hydroxylated monoclinic ZrO2(001), with 7.5 bridging OH per nm², after replacing 7.5 OH per nm² by Cl, reaction OH(surface) + 1/2 Cl2(g) → Cl(surface) + 1/2 O2(g) + 1/2 H2(g), 1.07 nm² surface cell by RPBE//r2SCAN+rVV10 (remark: not checked against measurements) → average reaction energy from zero to this coverage 1.68 eV
initially bare Pd(111), after adsorbing 15.3 F per nm², reaction HF(g) → F(surface) + 1/2 H2(g), 0.79 nm² cell by r2SCAN+rVV10 (remark: this method missed its lab check; a rebuilt layer, which a real surface needn't reach; its electronic state is in doubt; r2SCAN+rVV10's magnetism here may be an artefact) → average reaction energy from zero to this coverage 0.58 eV
initially bare Rh(100), after adsorbing 13.9 H per nm², reaction H(g) → H(surface), 1.15 nm² cell by RPBE//r2SCAN+rVV10 (remark: r2SCAN+rVV10 missed its lab check; r2SCAN+rVV10's magnetism here may be an artefact) → average reaction energy from zero to this coverage -2.61 eV
GaAs(110) slab, initially bare, with F surface coverage of 1.5 atoms per square nanometre, reaction HF(g) → F(surface) + 1/2 H2(g), 1.35 nm² surface cell by HSE06//r2SCAN+rVV10 (remark: r2SCAN+rVV10 missed its lab check on metals; a rebuilt layer, which a real surface needn't reach) → average reaction energy from zero to this coverage -0.17 eV
O-precovered W(110) (θ_O = 0.5 ML, 2×1, threefold hollows) after F adsorption to a coverage of 21.2 nm⁻², reaction HF(g) → F(surface) + 1/2 H2(g), 1.13 nm² surface cell by r2SCAN+rVV10 (remark: this method missed its lab check; a rebuilt layer, which a real surface needn't reach) → average reaction energy from zero to this coverage -0.66 eV
Ir(111) carrying 0.25 ML fcc-site O in a (2×2) overlayer, with 15.7 F atoms per nm² adsorbed, reaction 1/2 F2(g) → F(surface), 1.02 nm² surface cell by r2SCAN+rVV10 (remark: this method missed its lab check; a rebuilt layer, which a real surface needn't reach) → average reaction energy from zero to this coverage -2.21 eV, mean reaction energy between 11.8 nm⁻² and this coverage -1.92 eV
initially bare bixbyite Y2O3(111), after replacing 3.1 O per nm² by S, reaction O(surface) + H2S(g) → S(surface) + H2O(g), 1.94 nm² cell by HSE06//r2SCAN+rVV10 (remark: not checked against measurements) → average reaction energy from zero to this coverage -0.15 eV, mean reaction energy between 1.5 nm⁻² and this coverage 0.03 eV
reconstructed clean β-Si3N4(0001) surface after adsorption of 12.0 Cl/nm², reaction Cl(g) → Cl(surface), 1.50 nm² surface cell by rev-vdW-DF2//r2SCAN+rVV10 (remark: not checked against measurements; a rebuilt layer, which a real surface needn't reach; its edge-sharing tetrahedra may be unusually reactive) → average reaction energy from zero to this coverage -2.84 eV
anatase-phase TiO2(001) slab, bare at the start, after O → 2 F replacement at 5.5 O sites per nm², reaction O(surface) + 2 HF(g) → 2 F(surface) + H2O(g), 1.28 nm² surface cell by (RPA+rSE)@PBEsol//r2SCAN+rVV10 (remark: not checked against measurements; rSE may overbind here; the starting surface has a lower form) → average reaction energy from zero to this coverage -2.07 eV
rearranged form of hydroxylated tetragonal SrTiO3(001), SrO-ended, with OH that bridge two Sr and lattice OH, after adsorbing 6.6 HCl per nm², reaction HCl(g) → HCl(surface, split or whole), 1.21 nm² cell by RPA@PBEsol//r2SCAN+rVV10 (remark: not checked against measurements; a rebuilt layer, which a real surface needn't reach) → average reaction energy from zero to this coverage -1.53 eV
initially unpassivated molybdenum (100) surface with hydrogen adsorbed to an areal density of 1.3 atoms/nm², reaction 1/2 H2(g) → H(surface), 0.79 nm² surface cell by rev-vdW-DF2//r2SCAN+rVV10 (remark: r2SCAN+rVV10 missed its lab check; r2SCAN+rVV10's magnetism here may be an artefact) → average reaction energy from zero to this coverage -0.72 eV
ZrN(100) slab, initially bare, with S surface coverage of 1.2 atoms per square nanometre, reaction H2S(g) → S(surface) + H2(g), 0.84 nm² surface cell by rev-vdW-DF2//r2SCAN+rVV10 (remark: not checked against measurements) → average reaction energy from zero to this coverage -1.52 eV
Ge(111), with one Cl on each top Ge atom, after adsorbing 3.2 Cl per nm², reaction 1/2 Cl2(g) → Cl(surface), 1.25 nm² cell by r2SCAN+rVV10 (remark: this method missed its lab check on metals; a rebuilt layer, which a real surface needn't reach) → average reaction energy from zero to this coverage -0.78 eV, mean reaction energy between 1.6 nm⁻² and this coverage -0.97 eV
initially clean rutile SnO2(110) with 4.7 O atoms per nm² each replaced by 2 F atoms, reaction O(surface) + F2(g) → 2 F(surface) + 1/2 O2(g), 1.29 nm² surface cell by RPBE//r2SCAN+rVV10 (remark: not checked against measurements; sensitive to the slab's thickness) → average reaction energy from zero to this coverage -4.21 eV
diamond(100)-(2×1), with one H on each dimer atom, after replacing 7.9 H per nm² by Br, reaction H(surface) + 1/2 Br2(g) → Br(surface) + 1/2 H2(g), 1.01 nm² surface cell by rev-vdW-DF2//r2SCAN+rVV10 (remark: r2SCAN+rVV10 missed its lab check on metals) → average reaction energy from zero to this coverage 0.29 eV
initially bare Cu(100), after adsorbing 1.0 S per nm², reaction S(g) → S(surface), 1.01 nm² cell by r2SCAN+rVV10 (remark: this method missed its lab check) → average reaction energy from zero to this coverage -5.29 eV